Ni2Co [C2/c, monoclinic] was studied in DFT-PBEsol, where its formation energy equals -0.01 eV/atom.
Within DFT (LDA), RuTiSr4O8 [Cmmm, orthorhombic] is found to have a calculated band gap of 0.00 eV.
Within DFT-PBEsol, a neutral Ni vacancy in TiNiZnIn [F-43m] (32-atom cell) is found to have a density of states within about 0.4 eV of the Fermi level of 0.582 states/eV per atom.
Within r²SCAN+rVV10, NiHfSi [R-3m, rhombohedral] (remark: doubtful: the gap is so narrow that the bands may be inverted) is found to have a hole mass (harmonic mean over directions) of 0.995 m_e.
A neutral Te vacancy in PtZrS3Te [P3m1, trigonal] (24-atom host supercell, chemical potentials taken from the elemental phases) was studied in vdW-DF-C09 (remark: doubtful: it includes the strain energy of another functional's geometry), where its formation energy equals 2.05 eV.
A neutral C-on-Ge antisite defect (site 5 of 6) in Sn2Si5CGe6 [P1, triclinic] (28-atom host supercell, chemical potentials taken from the elemental phases) was studied in MACE-MPA-0 (machine-learned potential), where its formation energy equals 1.66 eV.
Ge5As [C2/m, monoclinic] was studied in DFT-HSE06 (remark: doubtful: the cell and its end members may not have kept one structure), where its energy of mixing from Ge and As in the R-3m structure equals -22.05 meV/atom.
Within r²SCAN+SOC, LaPt2Ge [Pnma] (remark: doubtful: it includes the strain energy of another functional's geometry) is found to have a formation energy of -1.02 eV/atom.
Within DFT-HSE06, a neutral Mg-on-Zn antisite defect (site 1 of 3) in ordered Mg0.125Zn0.875S [P3m1, trigonal] (32-atom host supercell, chemical potentials taken from the elemental phases) (remark: doubtful: it includes the strain energy of another functional's geometry) is found to have a formation energy of -1.10 eV.
Within mBEEF, Ta replacing Nb in Al3NbTi2 [P-3m1, trigonal] (1 out of 6) is found to have a substitution energy of 0.21 eV.
A (110) slab of MnMoNbTa [F-43m, cubic] (4.4 Å thin film) was studied in DFT-r2SCAN, where its work function equals 4.39 eV.
Within SCAN+rVV10, PbHgTe2 [P4/mmm, tetragonal] (remark: doubtful) is found to have a density of states within about 0.4 eV of the Fermi level of 0.448 states/eV per atom.
Sb substituting for Mo in W3MoS3Se5 [Pm] (1 in 4) was studied in DFT-HSE06, where its calculated widest gap near the Fermi level equals 0.645 eV and its calculated gap between filled and empty levels equals 0.000 eV.
Within DFT-r2SCAN, a (110) slab of Ga2IrCr [Fm-3m, cubic] (6.4 Å thin film) is found to have a density of states within about 0.2 eV of the Fermi level of 0.463 states/eV per atom, a spin polarisation near the Fermi level of 1.27 % and a largest spin moment on one atom of 3.653 μB.
Within DFT-PBEsol, the (11-20) surface of SrZrPI [R3m] (4.0 Å film) is found to have a surface energy of 0.75 J/m2.
Ra2SH2 [I4/mmm] was studied in DFT-r2SCAN, where its lattice constant a equals 4.205 Å, its lattice constant c equals 14.26 Å, its density equals 6.405 g/cm³, its mean distance to the nearest neighbour equals 2.870 Å and its mean distance from S to its 20 nearest neighbours equals 3.897 Å.
Within HISS, a (10-10) slab of Cu2NiPd [R-3m, rhombohedral] (6.0 Å thin film) (remark: doubtful: it includes the strain energy of another functional's geometry) is found to have a surface energy of 1.33 J/m2.
A (11-20) slab of In4HgAs4Se [R3m, rhombohedral] (8.6 Å thin film) was studied in DFT-r2SCAN, where its mean distance to the nearest neighbour equals 2.601 Å, its distance between the film's outermost nuclei equals 7.118 Å and its shortest distance between two atoms equals 2.532 Å.
ZnBeMgTe3 [P3m1, trigonal] was studied in PBEsol+D4+SOC, where its calculated widest gap near the Fermi level equals 1.610 eV and its calculated gap between filled and empty levels equals 1.610 eV.
Within DFT-r2SCAN, HfPdNiAl [P-6m2] is found to have a lattice constant a of 4.156 Å and a lattice constant c of 8.320 Å.
Within DFT-PBEsol, Pb replacing In in InAuTi4C2 [P-6m2, hexagonal] (1 out of 4) is found to have a substitution energy of 0.25 eV.
V2Ti2C3 [C2/m, monoclinic] was studied in DFT (LDA) (remark: doubtful: it includes the strain energy of another functional's geometry), where its formation energy equals -0.79 eV/atom.
Within vdW-DF2, a (001) slab of CuTiSb [I4/mmm, tetragonal] (6.7 Å thin film) is found to have a work function of 4.32 eV.
Within PET-OMAD-S (machine-learned potential), Cs substituting for Ba in Ba2BiTaO6 [C2/m] (1 in 6) is found to have a substitution energy of 3.05 eV.
Within HSEsol, the (10-11) surface of V4Cr [R-3m] (6.9 Å film) (remark: doubtful: it includes the strain energy of another functional's geometry) is found to have a surface energy of 3.19 J/m2.
Within SCAN+rVV10, Pt replacing Li in trirutile lithium hexafluorogermanate (1 out of 8) is found to have a net spin moment of the cell of 1 μB and a largest spin moment on one atom of 0.847 μB.
Within MS-PBEl, a neutral Cu interstitial in HfZrO4 [I41md] (24-atom cell) is found to have a net spin moment of the cell of 1 μB and a largest spin moment on one atom of 0.187 μB.
Within DFT-PBEsol, a (100) slab of InAgRbCl6 [C2, monoclinic] (10.4 Å thin film) is found to have a work function of 6.30 eV.
Within DFT-r2SCAN, Se replacing O in Sn2OF5 [C2/m, monoclinic] (1 out of 4) is found to have a lattice constant a of 9.378 Å, a lattice constant b of 6.949 Å, a lattice constant c of 8.474 Å, a mean distance from the doped site to its 3 nearest neighbours of 2.532 Å and a change in volume per atom of 6.393 %.
Ti2VSn2S10 [C2/m] was studied in r²SCAN+D3(BJ), where its volume equals 20.6 Å³/atom.
Zn4AgLi3Pd4Ba4 [R3m, rhombohedral] was studied in DFT-PBEsol, where its formation energy equals -0.38 eV/atom.
Within BLYP, the (001) surface of SrAuSn2 [Cmcm] (9.3 Å film) is found to have a work function of 3.60 eV.